DFT results

We ran r2SCAN+rVV10 on the reaction MoO2Cl2 → MoOCl2* + O* at a full inhibitor layer of butanethiol (bound by BuSH → C4H9S* + ½ H2; 6.1 per nm²) on bare W(110) slab (slab cell with a surface area of 1.48 nm²) (remark: the inhibitors move aside, over an unknown barrier) and found that its interatomic distance between the reacting molybdenum and oxygen atoms at the transition state is 2.24 Å, its interatomic distance between the reacting molybdenum and tungsten atoms at the transition state is 2.46 Å and its interatomic distance between the reacting oxygen and tungsten atoms at the transition state is 2.02 Å.
When the reaction [C2H5O]* + MoCl5 → Cl* + [C2H5O]MoCl4 at a full inhibitor layer of ethanol (bound by EtOH + OH* → C2H5O* + H2O; 3.4 per nm²), less one molecule per cell, on a-WO3 with 4.1 OH/nm² (W native oxide model) (slab cell with a surface area of 1.46 nm²) is calculated with r2SCAN+rVV10 (remark: an unconfirmed saddle; one patch of a glass that a learned potential made), the interatomic distance between the reacting molybdenum and oxygen atoms at the transition state is 2.52 Å, the interatomic distance between the reacting chlorine and tungsten atoms at the transition state is 3.28 Å, the interatomic distance between the reacting molybdenum and chlorine atoms at the transition state is 2.34 Å and the interatomic distance between the reacting oxygen and tungsten atoms at the transition state is 1.99 Å.
When the reaction Mo(MeCp)(CO)2(NO) → Mo(MeCp)(CO)(NO)* + CO (Mo(MeCp)(CO)2(NO) = dicarbonyl(methylcyclopentadienyl)(nitrosyl)molybdenum) at a full inhibitor layer of acetic acid (bound by AcOH + OH* → C2H3O2* + H2O; 3.4 per nm²) on amorphous SiO2 with 4.1 OH per 100 Å² of surface (slab cell with a surface area of 1.45 nm²) is calculated with r2SCAN+rVV10 (remark: an unconfirmed saddle; one patch of a glass that a learned potential made; the slab has a lower form), the interatomic distance between the reacting molybdenum and oxygen atoms at the transition state is 2.71 Å and the interatomic distance between the reacting molybdenum and carbon atoms at the transition state is 3.14 Å.
When the reaction MoCl5 → MoCl4* + Cl* at a full inhibitor layer of (dimethylamino)trimethylsilane (bound by SiMe3(NMe2) + H* → SiC3H9* + C2H7N; 2.8 per nm²) on hydroxylated (0001) surface of wurtzite ZnO with 5.6 bridging OH groups per nm² (slab cell with a surface area of 1.44 nm²) is calculated with r2SCAN+rVV10 (remark: the polar slab has an unscreened field), the interatomic distance between the reacting molybdenum and oxygen atoms at the transition state is 1.96 Å, the interatomic distance between the reacting chlorine and zinc atoms at the transition state is 3.16 Å, the interatomic distance between the reacting molybdenum and chlorine atoms at the transition state is 2.41 Å and the interatomic distance between the reacting oxygen and zinc atoms at the transition state is 2.57 Å.
We ran r2SCAN+rVV10 on the reaction [C2H3O2]* + MoCl5 → Cl* + [C2H3O2]MoCl4* at a full inhibitor layer of acetic acid (bound by AcOH + OH* → C2H3O2* + H2O; 4.1 per nm²), less one molecule per cell, on model native oxide of Mo: a-MoO3, 4.1 OH nm⁻² (slab cell with a surface area of 1.46 nm²) (remark: an unconfirmed saddle; one patch of a glass that a learned potential made; the reference layer relaxed to a lower form) and found that its shorter of the two Mo-O distances involved in the reaction at the transition state is 2.32 Å, its longer forming-or-breaking Mo-O distance at the TS is 2.45 Å, its shorter of the two Cl-Mo distances involved in the reaction at the transition state is 2.45 Å and its longer forming-or-breaking Cl-Mo distance at the TS is 2.83 Å.
We ran r2SCAN+rVV10 on the reaction MoO2Cl2 → MoOCl2* + O* at a full inhibitor layer of butylphosphonic acid (bound by BuPO3H2 → PC4H10O3* + ½ H2; 5.4 per nm²) on bare Co(0001) (1.47 nm² cell) (remark: an unconfirmed saddle; the inhibitors move aside, over an unknown barrier) and found that its interatomic distance between the reacting molybdenum and oxygen atoms at the transition state is 2.53 Å, its interatomic distance between the reacting molybdenum and cobalt atoms at the transition state is 2.88 Å and its interatomic distance between the reacting oxygen and cobalt atoms at the transition state is 1.98 Å.
When the reaction MoCl5 → MoCl4* + Cl* at a full inhibitor layer of octylphosphonic acid (bound by OctPO3H2 → OctPO3H2*; 4.5 per nm²), less one molecule per cell, on amorphous Al2O3 with 7.2 OH per nm² (1.11 nm² cell) is calculated with r2SCAN+rVV10 (remark: an unconfirmed saddle; one patch of a glass that a learned potential made; the reference layer relaxed to a lower form; the slab has a lower form), the interatomic distance between the reacting molybdenum and oxygen atoms at the transition state is 2.01 Å, the interatomic distance between the reacting chlorine and aluminum atoms at the transition state is 2.56 Å, the interatomic distance between the reacting molybdenum and chlorine atoms at the transition state is 2.51 Å and the interatomic distance between the reacting oxygen and aluminum atoms at the transition state is 2.31 Å.
When the reaction [C2H3O2]* + MoO2Cl2 → Cl* + [C2H3O2]MoO2Cl* at a full inhibitor layer of acetic acid (bound by AcOH → C2H3O2* + ½ H2; 7.2 per nm²) on bare Pt(111) slab (slab cell with a surface area of 1.67 nm²) is calculated with r2SCAN+rVV10, the interatomic distance between the reacting molybdenum and oxygen atoms at the transition state is 1.95 Å, the interatomic distance between the reacting molybdenum and chlorine atoms at the transition state is 3.13 Å, the interatomic distance between the reacting chlorine and platinum atoms at the transition state is 3.36 Å and the interatomic distance between the reacting oxygen and platinum atoms at the transition state is 3.92 Å.